DFT results

Crystal  Space group  Method  Remark  Result
rhombohedral Ta3W(PO4)6  R3  r²SCAN+U  -  C11 130 GPa; C12 31.3 GPa; C13 48.5 GPa; C33 71.9 GPa; C44 57.2 GPa; C14 -15.1 GPa
monoclinic Sr2Bi2O2Te3  C2/m  r²SCAN+rVV10  -  C44 18.9 GPa; C55 28.0 GPa; C66 12.1 GPa; C15 2.1 GPa; C25 3.6 GPa; C35 4.9 GPa
monoclinic Y4SbAsTe2  P2/m  r²SCAN+rVV10  -  C11 125 GPa; C12 35.8 GPa; C13 50.8 GPa; C22 125 GPa; C23 49.7 GPa; C33 105 GPa
monoclinic AmMoO4  C2/c  r²SCAN+U  -  C44 59.9 GPa; C55 66.5 GPa; C66 55.0 GPa; C15 6.5 GPa; C25 -0.2 GPa; C35 -15.7 GPa
monoclinic silver antimony selenide (AgSbSe2)  C2/c  r2SCAN  -  C44 8.8 GPa; C55 16.0 GPa; C66 14.5 GPa; C15 -0.7 GPa; C25 3.0 GPa; C35 -8.2 GPa
monoclinic La2Pd2Au3  C2/m  r2SCAN  -  C44 42.6 GPa; C55 24.5 GPa; C66 28.1 GPa; C15 -13.5 GPa; C25 4.3 GPa; C35 1.8 GPa
Ti3Ni4Al  P4/mmm  r2SCAN  -  C11 256 GPa; C12 104 GPa; C13 159 GPa; C33 207 GPa; C44 56.8 GPa; C66 29.5 GPa
tetragonal SrPdAuGa2  P4/nmm  r2SCAN  -  C11 122 GPa; C12 48.6 GPa; C13 72.2 GPa; C33 102 GPa; C44 29.6 GPa; C66 15.8 GPa
monoclinic Sc2HfTiAs4  P2/m  r2SCAN  -  C46 26.1 GPa
triclinic gadolinium pyrogermanate (Gd2Ge2O7)  P-1  r2SCAN  -  C45 3.6 GPa; C46 6.9 GPa; C56 -4.4 GPa
orthorhombic Si2Te  Cmcm  r²SCAN+rVV10  -  C11 123 GPa; C12 11.7 GPa; C13 9.0 GPa; C22 39.8 GPa; C23 23.8 GPa; C33 134 GPa
orthorhombic Ba3Mg8Zn3  Immm  r2SCAN  -  C11 58.4 GPa; C12 17.4 GPa; C13 18.2 GPa; C22 30.8 GPa; C23 16.0 GPa; C33 54.6 GPa
triclinic Ba3NbO6  P1  r2SCAN  -  C11 125 GPa; C12 65.4 GPa; C13 65.0 GPa; C22 106 GPa; C23 76.5 GPa; C33 123 GPa
hexagonal Dy3Ni13B2  P6/mmm  r2SCAN  -  C11 280 GPa; C12 112 GPa; C13 112 GPa; C33 326 GPa; C44 77.2 GPa
trigonal Zr2Cu4GaAl  P-3m1  r2SCAN  -  C11 238 GPa; C12 97.4 GPa; C13 87.9 GPa; C33 237 GPa; C44 68.7 GPa; C14 6.1 GPa
hexagonal Sc4AuC3  P63/mmc  r2SCAN  -  C11 199 GPa; C12 88.3 GPa; C13 81.0 GPa; C33 195 GPa; C44 55.7 GPa
Fe2NiB  I-4  r2SCAN  -  C11 330 GPa; C12 189 GPa; C13 136 GPa; C33 367 GPa; C44 97.7 GPa; C66 116 GPa
triclinic RbSbS2  P-1  r²SCAN+rVV10  -  C44 9.7 GPa; C55 11.4 GPa; C66 11.2 GPa; C14 -0.8 GPa; C15 1.8 GPa; C16 2.8 GPa
Ni2W(CN)8  I4/mcm  r2SCAN  -  C11 35.9 GPa; C12 32.8 GPa; C13 35.5 GPa; C33 70.8 GPa; C44 48.2 GPa; C66 40.0 GPa
AgPtF6  P-1  r2SCAN  -  C24 -8.2 GPa; C25 6.1 GPa; C26 1.0 GPa; C34 4.5 GPa; C35 1.3 GPa; C36 1.2 GPa
LaIrAl11  C2/m  r2SCAN  -  C11 183 GPa; C12 65.7 GPa; C13 63.4 GPa; C22 194 GPa; C23 72.0 GPa; C33 120 GPa
triclinic magnesium indium sulfide (MgIn2S4)  P-1  r²SCAN+rVV10  -  C11 91.2 GPa; C12 39.1 GPa; C13 20.4 GPa; C22 91.0 GPa; C23 20.4 GPa; C33 50.4 GPa
monoclinic Sc6SbAs5  C2/m  r2SCAN  -  C11 158 GPa; C12 46.1 GPa; C13 57.8 GPa; C22 158 GPa; C23 57.7 GPa; C33 146 GPa
monoclinic SrCuAl  C2/m  r2SCAN  -  C11 56.5 GPa; C12 26.7 GPa; C13 19.6 GPa; C22 112 GPa; C23 12.8 GPa; C33 55.4 GPa
triclinic C12H12BiCl3N2  P-1  r²SCAN+rVV10  -  C11 56.6 GPa; C12 32.5 GPa; C13 4.7 GPa; C22 36.3 GPa; C23 7.5 GPa; C33 15.3 GPa
orthorhombic Er2Co2Al  Immm  r2SCAN  -  C44 25.3 GPa; C55 43.1 GPa; C66 39.5 GPa
monoclinic Ba3NiZn3  C2/m  r2SCAN  -  C44 12.6 GPa; C55 5.6 GPa; C66 6.9 GPa; C15 -0.4 GPa; C25 1.9 GPa; C35 0.8 GPa
rhombohedral Na2Hg(CO3)2  R-3  r2SCAN  -  C11 105 GPa; C12 57.6 GPa; C13 40.3 GPa; C33 91.2 GPa; C44 7.1 GPa; C14 0.2 GPa
monoclinic C15H12O2  P21  r²SCAN+rVV10  -  C44 5.2 GPa; C55 3.5 GPa; C66 8.3 GPa; C15 0.2 GPa; C25 1.2 GPa; C35 -0.9 GPa
NiP4  C2/m  r2SCAN  -  C46 28.7 GPa
orthorhombic Ba2CuAu3  Fmmm  r2SCAN  -  C11 56.4 GPa; C12 33.3 GPa; C13 33.2 GPa; C22 88.9 GPa; C23 53.7 GPa; C33 90.2 GPa
cubic YPd2Bi  Fm-3m  r2SCAN  elastically unstable  C11 99.2 GPa; C12 109 GPa; C44 38.4 GPa